Computed values

Q: What does DFT-LDA give for ordered Ba0.5Sr0.5Si2 (P2/m, #10)?
A: The density of states within about 0.2 eV of the Fermi energy is 0.280 states/eV per atom.

Q: What does AM05 give for gamma′-Fe4C (+1.6% uniaxial strain parallel to [110])?
A: The density of states within about 0.2 eV of the Fermi energy is 1.022 states/eV per atom, the electron spin polarization in an energy window around E_F is -74.06 % and the maximum site-projected spin moment is 3.036 Bohr magnetons.

Q: What does DFT (r2SCAN) give for Ni3PdSi4 (Pm, #6) (+2.4% axial strain along [001] at fixed cross-section)?
A: The density of states within about 0.2 eV of the Fermi energy is 0.282 states/eV per atom, the total energy per atom referenced to zero strain is 5.734 meV/atom and the tension-positive uniaxial stress is 5.861 GPa.

Q: What does DFT (PBE) give for Hg3Sb2 (Pn-3m, #224)?
A: The density of states within about 0.2 eV of the Fermi energy is 0.487 states/eV per atom.

Task: estimate the DFT (PBE) result for PtPdGeSi (Pm, #6) (-2% (001) biaxial strain).
Answer: density of states within about 0.2 eV of the Fermi energy 0.258 states/eV per atom

Task: estimate the DFT-LDA result for MgAuP (P-62m).
Answer: density of states within about 0.2 eV of the Fermi energy 0.136 states/eV per atom, Hill shear modulus 14.63 GPa, Young's modulus (Voigt–Reuss–Hill average) 42.01 GPa, elastic tensor component C11 152.6 GPa, elastic tensor component C12 119.3 GPa and elastic tensor component C13 78.50 GPa

Task: estimate the DFT (PBE) result for NiAs-type chromium antimonide (external pressure of 5 GPa).
Answer: density of states within about 0.2 eV of the Fermi energy 0.570 states/eV per atom, electron spin polarization in an energy window around E_F 20.15 % and maximum site-projected spin moment 2.338 Bohr magnetons
As measured, CrSb (hexagonal, P63/mmc) at ambient pressure has an ordered moment of 2.7 μB (for Cr, neutron diffraction).

Q: What does DFT (r2SCAN) give for δ′-niobium nitride (+1% (0001) biaxial strain)?
A: The density of states within about 0.2 eV of the Fermi energy is 0.190 states/eV per atom, the average Fermi velocity is 4.618 10⁵ m/s, the total energy per atom referenced to zero strain is 4.748 meV/atom and the direction-averaged in-plane stress σ_ip (positive for tension) is 7.250 GPa.

Task: estimate the DFT (PBE) result for W4TaCN4 (P-6m2, #187) (+2% (0001) biaxial strain) (remark: doubtful: the k-mesh, or the interpolation on it, may be too coarse).
Answer: density of states within about 0.2 eV of the Fermi energy 0.405 states/eV per atom

Q: What does DFT (PBEsol) give for In5NAs4 (R3m, #160) (+6.75% shear, axes [0001] and [1-100])?
A: The density of states within about 0.2 eV of the Fermi energy is 0.092 states/eV per atom.

Q: What does DFT-LDA give for Cd4La (I4/mmm, #139) (+5.4% shear, axes [100] and [001])?
A: The density of states within about 0.2 eV of the Fermi energy is 0.724 states/eV per atom, the total energy per atom referenced to zero strain is 6.040 meV/atom and the shear stress is 1.481 GPa.

Q: What does DFT (PBEsol) give for AlAuTeSe (P4/nmm, #129)?
A: The density of states within about 0.2 eV of the Fermi energy is 0.256 states/eV per atom.

Q: What does PBE+SOC give for Pd2BaCTe (P4mm, #99)?
A: The density of states within about 0.2 eV of the Fermi energy is 0.414 states/eV per atom.

Task: estimate the rSCAN result for Al5Co2Pt3 (C2/m, #12).
Answer: density of states within about 0.2 eV of the Fermi energy 0.373 states/eV per atom

Q: What does LAK give for VInO3 (R3c, #161)?
A: The density of states within about 0.2 eV of the Fermi energy is 0.074 states/eV per atom, the electron spin polarization in an energy window around E_F is 99.95 % and the maximum site-projected spin moment is 1.838 Bohr magnetons.

Task: estimate the SCAN result for TaWSi2C4 (P3m1) (-2.4% biaxial strain in the (0001) plane).
Answer: density of states within about 0.2 eV of the Fermi energy 0.389 states/eV per atom